DFT results

| Compound | Space group | Theory | Result |
|---|---|---|---|
| C10H18O6 | P21/c | r2SCAN+rVV10 | atomic volume 7 Å³ per atom |
| Rb3YNp2S6 | C2/m, No. 12 | r2SCAN+rVV10 | absolute difference between majority- and minority-spin VBM energies 2.12 eV; CBM offset between the two spin channels 0.34 eV |